Simulation summary

With PBEsol, we obtain for Mg3Ir2RhIn3 (P-62m) a bulk modulus of 117 GPa. Calculations on IrPd2AgO6 (R3) with r2SCAN yield a bulk modulus of 160 GPa. With PBEsol, we obtain for BaMnP (P4/nmm) a bulk modulus of 36 GPa. Calculations on Rb3K3Cd6As4P2 (C2/m) with PET-OMat-S (machine-learned potential) yield a bulk modulus of 25 GPa. Calculations on Sc5GeSe2S3 (C2/m) with r2SCAN yield a bulk modulus of 79 GPa. Calculations on Li2Nb2Se3S (P3m1) with MACE-MPA-0 (machine-learned potential) yield a bulk modulus of 69 GPa. Calculations on La6Pt4CuAuIn6 (P-62m) with PET-MAD-S 1.6 (machine-learned potential) yield a bulk modulus of 77 GPa. Calculations on RuCo3Ni3Zn (Fmm2) with MACE-MPA-0 (machine-learned potential) yield a bulk modulus of 191 GPa. Calculations on CdHg4Te5 (Imm2) with PBEsol yield a bulk modulus of 42 GPa. With PBEsol, we obtain for Pd2Ni3GeSi3 (Amm2) a bulk modulus of 178 GPa. With HISS, we obtain for Ca2BiSbO6 (R-3) a bulk modulus of 143 GPa. With HSE06, we obtain for Zr3Ti3Sn2Si (P-62m) a bulk modulus of 123 GPa. Calculations on TaNb5Se24I2 (Cccm) with PET-OMat-S (machine-learned potential) yield a bulk modulus of 14 GPa. With PET-OMat-S (machine-learned potential), we obtain for SrPdZnGa2 (I-4m2) a bulk modulus of 61 GPa. Calculations on SnPbGe4Si10 (Amm2) with GFN1-xTB (tight binding) yield a bulk modulus of 74 GPa. Calculations on In2Ga3Al3As8 (R3m) with MACE-MPA-0 (machine-learned potential) yield a bulk modulus of 64 GPa. Calculations on Na2Li2MgZnTe4 (Cm) with PBEsol yield a bulk modulus of 26 GPa. Calculations on K2NbBr2I4 (C2/m) with PET-OMAD-S (machine-learned potential) yield a bulk modulus of 13 GPa. Calculations on Ru2CuAl3 (Cmmm) with PBEsol yield a bulk modulus of 188 GPa. Calculations on LaY3Zn3Ga (R3m) with r2SCAN yield a bulk modulus of 61 GPa. With PBEsol, we obtain for CaHf2Ir2 (I4/mmm) a bulk modulus of 132 GPa. Calculations on Mg2TaPt3 (P4/mmm) with PBEsol yield a bulk modulus of 162 GPa. Calculations on MgLaNiAl (Cmc21) with SevenNet-l3i5 (machine-learned potential) yield a bulk modulus of 58 GPa. Calculations on Co12Ni3Pd (P-6m2) with EAM (force field) yield a bulk modulus of 183 GPa.